DFT results

## CdZnS₂ in Ima2, no. 46, -1.5% biaxial strain parallel to (100)
r2SCAN results
calculated minimum direct band gap: 1.918 eV

## TiSi2O6 in C222, at 2 GPa
PW91 results
calculated minimum direct band gap: 4.360 eV

## Li8HfO6 in R-3, -0.8% biaxial strain in the (0001) plane
PBEsol results
calculated minimum direct band gap: 5.766 eV

## PZT 50/50 in P4mm, no. 99, -3.6% biaxial strain parallel to (110)
PBEsol results
calculated minimum direct band gap: 2.543 eV

## SnSiO4 in Cmmm
GW (G₀W₀@PBE) results
calculated minimum direct band gap: 4.317 eV

## GeSn₃S₅Se₃ in Pm, no. 6
LDA results
calculated minimum direct band gap: 0.481 eV

## Ga2Al3P2As3 in Cm
BLYP results
calculated minimum direct band gap: 1.199 eV

## Li₂TaPO₆ in P4/m, no. 83
r2SCAN results
calculated minimum direct band gap: 3.187 eV